Simulation summary

Formula, System, Theory, Remark, "E_B(Ga 2p) − ⟨E_B(Ga 2p, defect-free film)⟩ [eV]"
a-InGaZnO4 at a low density of 4.75 g/cm³, "Ga atom (with a share of the trapped electrons; neighbours O at 1.85, 1.88 and 2.02 Å; nearest metal In at 2.88 Å; 1.4 Å from the defect) at an O vacancy (charge 0; the missing O was bonded to 2 In and 1 Ga; nearest metals Ga at 1.4 Å, In at 1.7 Å, In at 2.3 Å, Ga at 3.3 Å and Zn at 3.8 Å)", r²SCAN ΔSCF, not checked against measurements; a learned potential made the glass, -0.27